DFT results

Crystal, Symmetry, Theory, Remark, Formation energy referenced to the I-42m phases of BaAg2SiSe4 and BaAg2SiS4 [meV per atom]
Ag2BaSiSe2S2, "Fmm2, #42", r2SCAN+D3(BJ), doubtful: the cell and its end members may not have kept one structure, 6.100